Computed values

We ran r²SCAN+rVV10 on SrCaMgSbAs [Cmc21] and found that its theoretical least direct gap with spin-orbit coupling is 1.32 eV.
When HfS2 [R-3m] is calculated with r²SCAN+rVV10, the theoretical least direct gap with spin-orbit coupling is 2.25 eV.
When tetragonal BaSr<sub>4</sub>Au<sub>2</sub>O<sub>8</sub> [I4/mmm, no. 139] is calculated with r2SCAN meta-GGA, the theoretical least direct gap with spin-orbit coupling is 1.75 eV.
We ran r2SCAN meta-GGA on trigonal Sr<sub>3</sub>MgSb<sub>2</sub>O<sub>9</sub> [P-3m1, no. 164] and found that its theoretical least direct gap with spin-orbit coupling is 2.25 eV.